DFT results

HSE run on Au3Ba2Ge4Mg (P-4m2), Ga_Ge defect (site 1 of 3), 1 in 16 finished: ΔE_sub = -0.33 eV
r²SCAN run on La2NiSb (Pnma), (010) facet, 6.7 Å film finished: theoretical band-gap energy = 0.00 eV
r²SCAN run on Ga2IrZr (Cmcm) finished: volume = 16.6 A^3/atom
GGA-PBEsol run on antiferrodistortive STO, As_O defect (6-fold site), 1 in 24 finished: ΔE_sub = 8.67 eV
r2SCAN+D3(BJ) run on Ta10Ga6C (P-31m), neutral Ta vacancy (site 2 of 3), 34-atom cell finished: electronic density of states near the Fermi level (within about 0.4 eV) = 0.433 states/eV per atom
SevenNet-l3i5 (machine-learned potential) run on Hf3S5Te (P31m), neutral V_S defect (site 1 of 2), 27-atom cell, from the pure elements (remark: doubtful: it includes the strain energy of another functional's geometry) finished: E_form = 2.87 eV
r²SCAN run on N6YZr5 (C2/m) finished: heat of formation = -1.95 eV/atom
r2SCAN+SOC run on Au5Cu2 (C2/c), (001) facet, 3.6 Å film finished: electronic density of states near the Fermi level (within about 0.2 eV) = 0.364 states/eV per atom
r²SCAN run on Cd4Se3Te (R3m), (11-20) facet, 8.7 Å film finished: electron affinity (EA) = 4.11 eV
rVV10 run on magnesium telluride (MgTe) (R-3m), nanosheet, 1 layer finished: cleavage energy Ecl = 0.26 J/m²
r²SCAN run on F3KLi2 (I4/mmm), neutral V_F defect (4-fold site), 54-atom cell finished: mean radial shift ⟨Δr⟩ of the defect's first neighbours (negative if inward) = 0.063 Å, largest displacement of a host atom = 0.156 Å
HSE run on Hg2MgSeTe3Zn (Pmm2) finished: electron effective mass m* = 0.09 m_0
r²SCAN run on AgCl6PdTl2 (I4/m), In_Tl defect, 1 in 6 finished: lattice constant a = 7.052 Å, c-axis length = 10.05 Å, mean dopant-site bond length (CN = 12) = 3.536 Å, atomic volume change ΔΩ/Ω0 = -0.169 %
HSE run on C2Hf2N3Zr3 (I4/mmm), (110) facet, 4.6 Å film finished: theoretical band-gap energy = 0.00 eV
r²SCAN run on FeGa (R-3m), Au_Fe defect (site 1 of 3), 1 in 13 finished: electronic density of states near the Fermi level (within about 0.4 eV) = 0.447 states/eV per atom, spin polarization near EF = -54.46 %, net magnetic moment of the simulation cell (spin only) = 28.22 Bohr magnetons, maximum spin magnetic moment on a single atom = 2.690 Bohr magnetons
HISS run on Co3Fe4Pd (I4/mmm) finished: net magnetic moment μ = 2.32 μB per atom
r²SCAN run on Al2Nb2Ti3 (R-3m) finished: volume = 17.0 A^3/atom
r²SCAN run on AlMoNbTi (P4mm), (110) facet, 6.9 Å film finished: surface energy σ = 2.32 J/m²
HSE run on Cd2Hg3S3Se2 (Imm2), neutral Se vacancy (site 1 of 2), 30-atom cell finished: theoretical widest band gap in the vicinity of the Fermi level = 1.443 eV, theoretical HOMO-LUMO gap = 1.443 eV
HSEsol run on MgO3Ru (P6322) finished: electronic density of states near the Fermi level (within about 0.4 eV) = 0.407 states/eV per atom, maximum zone-centre vibrational frequency of the computational cell = 710.9 cm⁻¹
HSE run on protactinium diphosphide (PaP2) (P4/nmm), neutral V_Pa defect, 24-atom cell, P-rich (remark: doubtful: it includes the strain energy of another functional's geometry) finished: E_form = 2.25 eV
GGA-PBEsol run on CsS2Yb (P63/mmc), Br_S defect, 1 in 16 finished: ΔE_sub = -1.34 eV
GGA-PBEsol run on B3V (R-3m) finished: theoretical band-gap energy = 0.00 eV
GAM run on NbO4V (Cmm2), (100) facet, 13.1 Å film finished: electronic density of states near the Fermi level (within about 0.2 eV) = 0.647 states/eV per atom, spin polarization near EF = 31.39 %, maximum spin magnetic moment on a single atom = 1.790 Bohr magnetons